Compound	Space group	Case	Functional	Remark	Result
O interstitial near the SiO<sub>2</sub>/4H-SiC(11-20) interface	-	3.5 Å into the amorphous SiO2 from interface 1, bonded to 1 O + 1 Si at charge +1, bonded to 2 Si at charge -2	hybrid DFT (HSE06)	one site in one model; one charge is only metastable; not converged with the cell's size; this method missed its lab check; includes rebonding	total mass-weighted displacement, +1/0 17.5 amu^½ Å
N_O point defect close to the interface of amorphous Al<sub>2</sub>O<sub>3</sub> on amorphous InGaZnO<sub>4</sub>	-	2.7 Å into the amorphous InGaZnO4 from interface 2, at a site bonded to 1 Ga + 2 In + 1 Zn, Fermi level at the VBM of amorphous InGaZnO4, against N2 molecules and O2 molecules	HISS	one site in one model; a nearby site is lower; a lower state of another sort isn't counted; includes a wider rearrangement of the stack; an unsure charge correction; not checked against measurements	formation energy of the +3 charge state -3.10 eV
SiO<sub>2</sub>-on-Si<sub>3</sub>N<sub>4</sub> structure	-	N atom (bonded to 1 B at 1.49 Å and 2 Si at 1.77 Å; bonded to the added B; 5.2 Å into the amorphous Si3N4 from the interface) at a Si dangling bond (backed by three N) with B in place of the Si (charge -2; 6.6 Å into the amorphous Si3N4 from the interface) in a stack	HSE06 ΔSCF	atoms' shifts narrowly missed their lab check; one small model of the interface; its carriers may lie in a trap of the stack's own	N 1s CLS vs. mean BE inside defect-free a-Si<sub>3</sub>N<sub>4</sub> -0.87 eV
VN	No. 187	vacancy-assisted Bi migration, on N's site, paired with a vacancy of N, rich limits set by the pure elements or spontaneous vacancies, ignoring other compounds	optB86b-vdW on r2SCAN geometries	the same calculation in r2SCAN missed its lab check; a structure wasn't relaxed in its final electronic state; an upper bound; diffusion in real samples may be far faster	E<sub>a</sub> for diffusion, equilibrium c<sub>v</sub>, V-rich 4.42 eV; E<sub>a</sub> for diffusion, equilibrium c<sub>v</sub>, N-rich 7.16 eV
gas-phase dissociation CrCpF⁺ → CrF⁺ + Cp	-	-	ωB97M-V//ωB97X-D3(BJ)	not checked against measurements	ΔE of dissociation at 0 K 4.09 eV
N dangling bond back-bonded to two Si with H added, near the interface of Si<sub>3</sub>N<sub>4</sub> with the polar faces of Al<sub>0.25</sub>Ga<sub>0.75</sub>N	-	2.6 Å into the amorphous Si3N4 from interface 2, the N face, (000-1), of Al0.25Ga0.75N against Si3N4	DFT (r2SCAN)	one site in one model; a lower structure may be missing; not checked against measurements	passivation energy ΔE<sub>pass</sub> w.r.t. molecular H<sub>2</sub> at E<sub>F</sub> − E<sub>VBM</sub> = E<sub>g</sub>/2 in Al<sub>0.25</sub>Ga<sub>0.75</sub>N (< 0 if exothermic) -1.76 eV
amorphous In-Zn-O with In:Zn = 5:1	-	O atom (neighbours In at 2.10 Å (which has 6 O), In at 2.11 Å (5 O), In at 2.14 Å (6 O); 2.56 Å from the defect) at an O vacancy holding two H (charge 0; as two H on metals; the missing O was bonded to 3 In; nearest metals In at 2.0 Å, In at 2.3 Å, In at 2.5 Å, Zn at 2.9 Å and In at 3.4 Å)	HSE06 on r2SCAN geometries	such values missed their lab check; a learned potential made the glass	¹⁷O quadrupole coupling constant (C_Q) 4.57 MHz; EFG asymmetry parameter η 0.59
aqueous-phase scission of the silicon–oxygen bond in Si(OH)<sub>2</sub>F-OSi(OH)<sub>3</sub> (a molecular model for SiO<sub>2</sub>) by H<sub>3</sub>PO<sub>4</sub>	-	4 further explicit waters, etchant at 1 mol/L, associative path	ωB97M-V/SMD//B3LYP-D4	this method missed its lab check; the change with temperature is unreliable	Gibbs free energy of activation ΔG‡ at 80 °C for the greatest climb from the reactants or any previously reached minimum 75.8 kJ mol⁻¹; lg(k/s⁻¹) per bond from Eyring theory at 80 °C and c(etchant) = 1 mol/L 1.7; Gibbs free energy of activation ΔG‡ at 160 °C for the greatest climb from the reactants or any previously reached minimum 96.5 kJ mol⁻¹; lg(k/s⁻¹) per bond from Eyring theory at 160 °C and c(etchant) = 1 mol/L 1.3
elementary step Al(CH2CHCH2)Cl2* + * → AlCl2* + CH2CHCH2* on Al-terminated NiAl(100)	-	-	rev-vdW-DF2	this method puts whole depositions too far uphill	reaction energy with each species adsorbed separately -0.35 eV
YAl3N4	Cm	K on Y's site, an ordered alloy	hybrid DFT (HSE06)	-	free-to-bound emission linewidth at 300 K (electron capture in charge state -1) 0.60 eV
reaction of GeH(OH)<sub>2</sub>–SiH<sub>3</sub> (model compound for SiGe) with HF and the H<sub>3</sub>O⁺ ion that cleaves the Ge–Si linkage in water	-	3 further explicit waters, etchant at 1 mol/L, its parts already together, an alternative to the lowest path found, associative path	r2SCAN-D4/SMD//B3LYP-D4	this method missed its lab check; ωB97M-V's barriers for Ge and SiGe are far above those from measured etch rates	Gibbs free energy of activation ΔG‡ at 25 °C for the greatest climb from the reactants or any previously reached minimum 163.2 kJ mol⁻¹
initially clean GaAs(110) after adsorption of 3.0 Br atoms per nm²	-	removal of one surface atom as GaBr3(g), 1.35 nm² cell	RPBE//r2SCAN+rVV10	not checked against measurements; a rebuilt layer, which a real surface needn't reach; an upper bound	removal energy of the most easily removed site found, with surface species providing any ligands 2.61 eV
elementary step SiIOCH(CH<sub>3</sub>)<sub>2</sub>* → SiOCH(CH<sub>3</sub>)<sub>2</sub>* + I* over the silicon-terminated (021) facet of C49-phase TiSi<sub>2</sub> (axis convention a < c < b)	-	-	r2SCAN+rVV10//rev-vdW-DF2	the same calculation in rev-vdW-DF2 missed its lab check; the surface itself rearranges; no saddle, as the path falls straight to the products	proposed-path barrier height above the adsorbed initial state 0.07 eV
SiH<sub>3</sub>N(CH<sub>3</sub>)<sub>2</sub> adsorbed on Si-terminated CoSi<sub>2</sub>(111) precovered with 4.0 cyclopentadienyl (Cp) per nm²	-	1.49 nm² cell	rev-vdW-DF2	an adsorbed state may be short-lived; the layer has a lower arrangement that the search missed	d(C–N) in the adsorbate 1.46 Å; d(N–Si) in the adsorbate 1.74 Å; max. Si-H bond length (adsorbate) 1.50 Å
amorphous Ga-Zn oxide (Ga:Zn = 2:1)	-	hydroxyl's O at interstitial H (charge -1; with two electrons trapped on metals)	r2SCAN ΔSCF	a learned potential made the glass; some sites may ionize in a larger cell; some sites aren't minima in HSE06; most sites include a lasting rearrangement of the glass	1σ width of the O 1s core-level shift (CLS) distribution for 34 sites 0.50 eV
hydroxylated α-quartz SiO<sub>2</sub>(0001) (9.7 geminal silanols/nm²)	-	etch step (*O)SiCl3 + HCl(g) → *OH + SiCl4(g) (HCl breaking the last Si-O back bond; once the site has reacted with 1 HCl), 1.44 nm² cell	transition-state theory on rev-vdW-DF2//r2SCAN+rVV10	r2SCAN+rVV10 missed its lab check on barriers; a higher saddle may lie on the way	common logarithm of the rate in s⁻¹ per empty site for crossing the barrier from the gas at 1 Torr and 25 °C -27.2; common logarithm of the rate in s⁻¹ per empty site for crossing the barrier from the gas at 1 Torr and 250 °C -14.7; common logarithm of the rate in s⁻¹ per empty site for crossing the barrier from the gas at 1 Torr and 600 °C -7.9; log10 of the forward rate constant (s⁻¹) at 25 °C, starting from the adsorbed reactant -22.5; log10 of the forward rate constant (s⁻¹) at 250 °C, starting from the adsorbed reactant -7.9; log10 of the forward rate constant (s⁻¹) at 600 °C, starting from the adsorbed reactant -0.2
encounter complex in the gas-phase protolytic reaction of MoOCl<sub>3</sub> with N<sub>2</sub>H<sub>4</sub> yielding MoO(NH<sub>2</sub>NH)Cl<sub>2</sub> and HCl	-	doublet	ωB97X-D3(BJ)	-	ΔS with respect to the free reactants at 298 K and 1 bar -183.2 J/(mol K); sum of Hirshfeld charges on the atoms of the first reactant -0.27 e; fragment spin population of reactant 1 0.99
B4 ZnO	-	complex formed by Mg on the Zn site and Si on the Zn site (Mg<sub>Zn</sub>–Si<sub>Zn</sub>), charge +2, Cs symmetry, atom: the defect's Si, with 4 O as neighbours	DFT (r2SCAN)	further local modes may be missing	on-site IFC along the stiffest principal axis (rest of the lattice fixed) 39.6 eV/Å²; self-force constant along the middle principal axis with the rest of the lattice frozen 39.5 eV/Å²; on-site force constant along the softest direction (all other atoms fixed) 38.1 eV/Å²
Al<sub>2</sub>Cu	No. 140	free-standing (100) nanofilm (thickness 1.1 nm), 11 atomic layers, both faces Al-terminated and cut 1.09 Å above the next Al layer, with 3.5 F atoms/nm² adsorbed in an ordered layer on the top face, 300 K, current along [001]	PBEsol on rescaled r2SCAN geometries	not checked against measurements; partly reconstructed from the ideal cut	conductance per unit width in the ballistic limit 12.5 G₀/nm; specific ballistic conductance G<sub>b</sub>/A 0.879 ×10¹⁵ S/m²; (G<sub>bal</sub>/A)/(G<sub>bal</sub>/A)_bulk 0.769; ratio of electrical conductivity to that of the bulk for a common constant relaxation time 0.613; G<sub>bal</sub>/G<sub>bal</sub>,clean along the same crystal direction 0.868
polar o-HfO<sub>2</sub> co-doped on the cation sublattice with Sr (3.12%) and Mo (3.12%)	-	stress-free, one quasi-random Hf30SrMoO64 cell, uniform polarization reversal through the tetragonal structure	HSE06 on r2SCAN+rVV10 geometries	not checked against measurements	ΔE<sub>sw</sub> (switching barrier) 45.8 meV per formula unit
alpha-Al<sub>2</sub>O<sub>3</sub>	No. 167	In on the Al site (In<sub>Al</sub>), net spin 1 μB at charge -1 and 0 μB at charge -2	DD-r2SCAN	one charge is never the lowest (negative U); such values missed their lab check	reorganisation energy λ for q = -1, starting at the q = -2 equilibrium geometry 1.55 eV; S (q = -1, from the q = -2 geometry) 32; accepting-mode phonon energy ħΩ for charge state -1, along the -1/-2 configuration coordinate 41 meV; reorganisation energy λ for q = -2, starting at the q = -1 equilibrium geometry 1.46 eV; S (q = -2, from the q = -1 geometry) 31; accepting-mode phonon energy ħΩ for charge state -2, along the -1/-2 configuration coordinate 39 meV
monoclinic ZrO<sub>2</sub>	-	complex formed by F on the O site and Sc on the Zr site (F<sub>O</sub>–Sc<sub>Zr</sub>), charge +1, spin 1/2, on the O site with 3 Zr at a mean 2.09 Å, about C1 symmetry, nucleus: O with 3 Zr at 2.05 to 2.17 Å, 2.74 Å from the atom with the most spin	r2SCAN on HSE06 geometries	in a test radical the isotropic part was over 25% off the all-electron value	¹⁷O isotropic hyperfine coupling constant -9.54 MHz; uniaxial hyperfine constant b of the oxygen-17 nucleus (A∥ = a + 2b) -10.2 MHz
a-HfO<sub>2</sub> with F coverage of 6.7 nm⁻²	-	F atom (bonded to Cl; F-Cl 1.65 Å) of intact adsorbed ClF3, coverage 0.84 per nm²	r2SCAN+rVV10	one small patch, and a learned potential made the glass; the surface is metastable, as it has a lower form; partly dissociated, with a bond stretched by over 18%; at best metastable, as a reacted form is lower	vertical position with respect to the top non-H surface atom prior to adsorption -0.1 Å
bare Ge(100) in the p(2×2) buckled-dimer reconstruction	-	surface Ge atom (bonded to 3 Ge, and to Cl of the adsorbate; 0.7 Å below the adsorbate-free surface's top heavy atom) beside intact adsorbed Si2Cl6, coverage 0.78 per nm²	PBEsol ΔSCF on r2SCAN+rVV10 geometries	its lab check passed, but had no case like this; a 3p hole stands in for the 3d one; at best metastable, as a reacted form is lower	BE(Ge 3d5/2) relative to E<sub>vac</sub> of the surface prior to adsorption (single-line experimental calibration) 34.30 eV; ΔBE(Ge 3d5/2) vs. the substrate peak 0.47 eV
Ge–O scission of Ge(OH)F<sub>2</sub>–OSiH<sub>3</sub> (cluster model of SiGe oxide) by H<sub>2</sub>O<sub>2</sub> in aqueous solution, O–O bond conserved	-	3 further explicit waters, etchant at 1 mol/L, associative path	ωB97M-V/SMD//B3LYP-D4	this method missed its lab check; in ωB97M-V/SMD it lies below a neighboring minimum, so is no barrier from that side	Gibbs free energy of the second transition state (H transfer) relative to the separated reactants at 25 °C 11.6 kJ mol⁻¹
solid C6H18AsCl2NSi2 (SMILES C[Si](C)(C)N([As](Cl)Cl)[Si](C)(C)C)	-	molecular crystal, space group P-1, 2 formula units per primitive cell	r2SCAN-D4//rev-vdW-DF2	the same calculation in rev-vdW-DF2 missed its lab check on differences between like compounds; melting and decomposition are ignored	common logarithm of the equilibrium vapor pressure in Pa at 25 °C 1.6; common logarithm of the equilibrium vapor pressure in Pa at 50 °C 2.7; common logarithm of the equilibrium vapor pressure in Pa at 100 °C 4.4; common logarithm of the equilibrium vapor pressure in Pa at 150 °C 5.7; T<sub>sub</sub>(P<sub>vap</sub> = 1 Torr) 310 K
ordered Hf<sub>0.5</sub>Zr<sub>0.5</sub>O<sub>2</sub>	No. 7	complex formed by Al on the Zr site and W on the Hf site (Al<sub>Zr</sub>–W<sub>Hf</sub>), polar orthorhombic phase, Hf and Zr in alternate (001) planes, charge +1	DFT (r2SCAN)	-	partial charge q from Bader analysis of one O atom 3.9 Å away from the defect center, the lower in signed value of 2 types there -1.38 e; q<sub>Bader</sub>(O) for one atom 3.9 Å from the defect center (higher of 2 distinct values at this distance) -1.26 e; Q_Hf (Bader, single atom at r = 5.3 Å from the defect centre) 2.66 e
bare GaN(10-10)	-	reaction ZnEt2 → ZnEt* + Et* (dissociative adsorption), 0.99 nm² cell	RPBE//r2SCAN+rVV10	not checked against measurements	final-state energy referenced to the separated reactants -1.38 eV; reaction energy from the separated reactants to the product, at the best site found -1.25 eV
free-standing (001) slab of monoclinic (P21/c) ZrO<sub>2</sub> with 6 cation layers	-	2×1 cell, bare, doped with 1 Mg for Zr and 1 O vacancy per 54 Å² cell, dopants in the second cation layer	PBEsol on r2SCAN+rVV10 geometries	the same calculation in r2SCAN+rVV10 missed its lab check; the doped film is only metastable with the dopants in the middle	E<sub>seg</sub> relative to the middle of the film (negative means favorable) -0.486 eV per Mg
MFM capacitor at 0 V (ferroelectric: Pca21 Hf<sub>0.5</sub>Zr<sub>0.5</sub>O<sub>2</sub> (111), both electrodes: Pt (111))	-	6 cation planes thick, ordered alloy, fcc Pt strained to fit the film, abrupt single-domain model, polarization counted from cubic fluorite, with 1 O removed for each outermost cation at its top interface, polarized away from the top interface	LDA on r2SCAN+rVV10 geometries	not checked against measurements; an electrode reconstructed in the reference capacitor	change in conduction band offset at the top electrode relative to the stoichiometric interface -0.68 eV
C-type Y<sub>2</sub>O<sub>3</sub>	-	complex formed by Al on the Y site and Al on the Y site (Al<sub>Y</sub>–Al<sub>Y</sub>), charge +1, spin 1/2, on the Y site with 6 O at a mean 2.28 Å and the Y site with 6 O at a mean 2.28 Å, about C1 symmetry, nucleus: O with 1 Al at 1.82 Å and 2 Y at 2.33 to 2.35 Å, 2.84 Å from the atom with the most spin	PBEsol on HSE06 geometries	a lower, rearranged state exists	¹⁷O isotropic hyperfine coupling constant -10.3 MHz; uniaxial hyperfine constant b of the oxygen-17 nucleus (A∥ = a + 2b) -23.8 MHz; C<sub>Q</sub>(¹⁷O) -1.73 MHz; local spin population from Voronoi analysis 0.158 electrons
interstitial-type In defect near the boundary of non-crystalline HfO<sub>2</sub> on non-crystalline In<sub>3</sub>GaZn<sub>2</sub>O<sub>8</sub>	-	0.7 Å into the amorphous In3GaZn2O8 from interface 1, bonded to 5 O at charge +3, bonded to 1 Hf + 3 O + 1 Zn at charge +1	hybrid DFT (HSE06)	one site in one model; one charge is only metastable; the glass itself may hold the carrier; this method missed its lab check; includes rebonding	vertical trap level E<sub>T</sub> − E<sub>V</sub>(a-In<sub>3</sub>GaZn<sub>2</sub>O<sub>8</sub>) for charge +2 → +3 0.59 eV; structural relaxation energy after vertical charging, q = +2 to q = +3 2.22 eV; total mass-weighted displacement, +3/+2 15.5 amu^½ Å